First-principles data

When zinc cyanamide (ZnCN2) [R-3m] is calculated with B3PW91, the calculated lowest direct band-gap energy E_dir is 5.024 eV.

We ran HSE06+D3 on C18H10F6 [P-1] and found that its calculated lowest direct band-gap energy E_dir is 2.224 eV.

We ran HSE12s on Ti4NbW3Cu4 [P-1] (at 2.5 GPa) and found that its calculated E_gap is 0.0 eV.

When lithium cyanide (LiCN) [Pmmn] is calculated with PBEsol, the Voigt–Reuss–Hill shear modulus is 19.46 GPa, the VRH-averaged elastic modulus E is 48.81 GPa, the polycrystalline longitudinal elastic wave velocity v_l is 6.081 km/s and the θ_D^el is 512.5 K.

We ran PBEsol on TaNbRu4 [P-3m1] and found that its electronic DOS in a window of about ±0.4 eV centered on the Fermi energy is 0.979 states/eV per atom.

When Zr3RhFe2Al3 [P-62m] is calculated with PBEsol, the stiffness matrix element C33 is 181.6 GPa, the stiffness matrix element C44 is 84.90 GPa, the polycrystalline Poisson's ratio ν (Hill average) is 0.334, the polycrystalline longitudinal elastic wave velocity v_l is 5.919 km/s, the polycrystalline shear wave velocity is 2.952 km/s and the θ_D^el is 392.9 K.

When C6N6O3 [P21/c] is calculated with HSE06+D3(BJ), the calculated E_gap is 5.2 eV.

We ran r2SCAN on Ti4CdSb [P-6m2] and found that its calculated density is 6.550 g/cm3, its average distance from each atom to its closest neighbor is 2.725 Å, its lattice constant a is 4.714 Å, its lattice parameter c is 5.607 Å and its average Cd-site bond length (11 nearest neighbors) is 2.931 Å.

When Pb4N2HCl [R-3m] is calculated with PET-OMAD-S (machine-learned potential), the stiffness matrix element C44 is 26.79 GPa, the polycrystalline Poisson's ratio ν (Hill average) is 0.321, the polycrystalline longitudinal elastic wave velocity v_l is 2.815 km/s, the polycrystalline shear wave velocity is 1.446 km/s and the θ_D^el is 179.6 K.

We ran r2SCAN on CoIrNiAl [Pmmm] and found that its electronic DOS in a window of about ±0.2 eV centered on the Fermi energy is 0.637 states/eV per atom, its mean magnitude of the group velocity on the Fermi surface is 3.787 10⁵ m/s, its spin polarization near E_F is -37.78 % and its largest atomic spin magnetic moment is 1.934 Bohr magnetons.

We ran r2SCAN on Mg2HgCdSe4 [P31m] and found that its calculated E_gap is 1.2 eV.

When Mg3AlB8 [P6/mmm] is calculated with PET-MAD-S 1.6 (machine-learned potential), the lowest ω_opt(Γ) (< 0 if imaginary) is 117.9 cm-1.

We ran r²SCAN+rVV10 on Fr3KBrCl3 [Amm2] and found that its median energy of optical transitions is 10.69 eV.

When pyrite platinum pernitride ((001)-plane biaxial strain: -0.8%) is calculated with LDA, the cell volume per atom is 9 Å3/atom.

We ran r²SCAN+D3(BJ) on CF3I [Cmce] (at 1.5 GPa) and found that its maximum first-shell bond length around carbon is 1.330 Å and its volume change is -12.59 %.

We ran HSE06 on AsNi2GaO6 [R3] (on the lattice of SbNi2GaO6) and found that its calculated lowest direct band-gap energy E_dir is 2.610 eV and its largest atomic spin magnetic moment is 1.745 Bohr magnetons.